| Formula | Space group | System | Functional | Result |
|---|---|---|---|---|
| MoO2S2Tl2 | C2/c | - | r2SCAN meta-GGA | formation energy -1.2 eV per atom |
| F6PbTi | Fm-3m | - | DFT (PBEsol) | bulk modulus 55 GPa |
| CuMoPtTi | Pmmm | - | DFT (PBEsol) | phonon-limited resistivity at 300 K 17 μΩ cm |
| SrYScTe4 | P2/m | +1.6% biaxial strain in the (001) plane | HSE06 hybrid DFT | calculated band gap 1.4 eV |